{"formula": "orthorhombic BaPbTi₂O₆", "sg": "Amm2, no. 38", "xc": "GGA-PBEsol", "remark": "doubtful", "electron effective mass m* [m_e]": 0.78}